First-principles data

[r2SCAN+rVV10] a free-standing (11-20) film of 6 cation layers cut from α (corundum, R-3c) Al2O3, indexed on a 4.8 × 4.8 × 13.0 Å cell, with 1 × (O replaced by 2 Cl) on each face per 36 Å² cell (remark: not checked against measurements): average bond length d_avg of surface Cl coordinated to 2 metal atoms = 2.34 Å, average q_Bader of surface Cl bound to 2 cations = -0.82 e, average bond length d_avg of surface O coordinated to 3 metal atoms = 1.82 Å, average q_Bader of surface O bound to 3 cations = -1.66 e, average bond length d_avg of surface O coordinated to 4 metal atoms = 1.97 Å, average q_Bader of surface O bound to 4 cations = -1.68 e